Computed values

SevenNet-l3i5 (machine-learned potential) gives BaCa$_{2}$As$_{2}$ [Cmc2$_{1}$] (remark: without LO-TO splitting) a highest zone-center phonon frequency of 222 cm⁻¹.